Computed values

When tetragonal Zn2PS4 in I-42m is calculated with GGA-PBEsol (remark: without LO-TO splitting), the highest phonon wavenumber at q = 0 (without LO–TO splitting) is 358 1/cm.

We ran GGA-PBEsol on orthorhombic ordered Sn0.25Si0.75 in Cmcm (-2.25% biaxial strain in the (100) plane, other dimensions held) and found that its average nearest-neighbor distance is 2.390 Å, its smallest first-neighbour distance of silicon is 2.336 Å and its maximum first-shell Si–neighbour separation r_max is 2.497 Å.